Calculated properties

r2SCAN run on YGaAl₆N₈ (P4̄2m), neutral aluminum vacancy (site 1 of 3), 32-site supercell (remark: doubtful: the cell, or its vacuum, may be too small for this result) finished: net spin moment of the cell = 1 μB, largest spin moment on one atom = 0.391 μB
r2SCAN run on In₃GaAl₂N₆ (R3) finished: lattice constant a = 5.759 Å, lattice constant c = 16.41 Å
r2SCAN+rVV10 run on YRh₄Ga₆ (P6̄m2), rhodium-site cobalt (10-fold site), 1 in every 12 substituted (remark: doubtful: it includes the strain energy of another functional's geometry) finished: substitution energy = 1.28 eV
PBEsol run on (101) PtTe surface (P4₂/mmc), 10.2 Å thin film (remark: doubtful) finished: density of states within about 0.2 eV of the Fermi level = 0.185 states/eV per atom
r2SCAN run on Cu2ZnSiS4 (Pmn21), In substituting for Zn, 1 in 4 finished: net spin moment of the cell = 1 μB, largest spin moment on one atom = 0.248 μB
r2SCAN run on (101̄0) Ti₆In₂O surface (P3̄m1), 5.1 Å thin film finished: computed band gap = 0.00 eV
r2SCAN run on Cs₂MnF₂Cl₄ (I4/mmm) finished: magnetic moment = 0.33 μB per atom
r2SCAN run on (001) Co₂Pt₄Ni₃ surface (C2/m), 12.8 Å thin film finished: work function = 4.91 eV
PBEsol run on cadmium iron oxide (CdFe₂O₄) (I4₁/amd), neutral oxygen interstitial, 28-site supercell, all Δμ = 0 relative to the elemental phases finished: formation energy = 1.27 eV
PBEsol run on Na2Li2PbSb2, (10-11) film, about 8 Å thick (on the ordered crystal's own axes), with Cu for the outermost Li finished: mean distance to the nearest neighbour = 2.726 Å, height between the outermost atoms = 6.266 Å, distance from a replaced site to the nearest atom of the rest of the film = 2.482 Å
r2SCAN+SOC run on Ca3Mg3Pd5AuGa6 (P31m), far pair (remark: doubtful: it includes the strain energy of another functional's geometry) finished: interaction energy of the pair (negative for attraction) = -0.009 eV
LDA run on CdO (I4/mcm), (101) surface, 8.0 Å film finished: ionization energy = 5.65 eV